Simulation summary

Formula & Space group & Method & Lightness (L*) & CIELAB a* & CIE 1976 b* coordinate & C* \\
\hline
AgAu14Al & P4/mmm & r²SCAN & 85 & 13 & 23 & 27 \\